Crystal  Symmetry  Case  Functional  Remark  Result
rhombohedral Na2O6SnW  R-3, no. 148  (0001) biaxial strain, ε = +1.5%  PET-OMAD-S (machine-learned potential)  -  cell volume per atom 12 A^3/atom
Ag3CuCl4  R-3m  -  DFT (LDA)  -  cell volume per atom 18 A^3/atom
Ge2Y2Te5  P-3m1  +3% biaxial strain in the (0001) plane, other dimensions held  GLLB-SC  -  computed direct band gap 1.362 eV
Sn5Bi  R-3m  -  PET-OMat-S (machine-learned potential)  -  elastic stiffness coefficient c44 19.74 GPa
trigonal Al6AsP5  P3m1, no. 156  -  SevenNet-0 (machine-learned potential)  -  isotropic shear modulus μ (Hill approximation) 32.77 GPa; isotropic Young's modulus in the Voigt–Reuss–Hill (VRH) scheme 86.95 GPa; elastic stiffness coefficient c11 128.3 GPa; elastic stiffness coefficient c12 65.44 GPa; elastic stiffness coefficient c13 54.72 GPa; elastic stiffness coefficient c33 146.7 GPa
SSeTa  -  nanosheet  DFT-r2SCAN  -  electronic DOS in a window of about ±0.2 eV centered on the Fermi energy 0.792 states/eV per atom; average in-plane Young's modulus of the sheet 104.5 N/m
orthorhombic CFe2  Pnnm, no. 58  AFM, alternating (001) planes  MS2  -  electronic DOS in a window of about ±0.2 eV centered on the Fermi energy 0.396 states/eV per atom; largest atomic spin magnetic moment 1.695 μB
BaNi4Cu5Ge4  I4/mcm  -  DFT-PBE  -  cell volume per atom 15 A^3/atom
trigonal Ag2AlAsCo2  P3m1, no. 156  -  DFT-PBE  -  cell volume per atom 15 A^3/atom
CoZnCrO4  Imma  -  PBE+U  -  a-axis lattice constant 5.863 angstrom; unit-cell parameter b 5.899 angstrom; c-axis lattice parameter 8.315 angstrom
hexagonal In2P2SbSc  P-6m2, no. 187  -  PBE+D3(BJ)  -  cell volume per atom 29 A^3/atom
rhombohedral Al2In3NSb4  R3m, no. 160  -  BLYP  doubtful: it includes the strain energy of another functional's geometry  formation energy per atom 0.1 eV/atom